{"formula": "CsIBr6", "sg": "P-1", "case": "started as P1", "xc": "DFT-PBEsol", "relative energy vs. the P-1 polymorph [meV/atom]": 0.02}
{"formula": "CsHg", "sg": "Pm-3m", "xc": "r2SCAN+rVV10+SOC", "remark": "doubtful", "relative energy vs. the P-1 polymorph [meV/atom]": 49.19}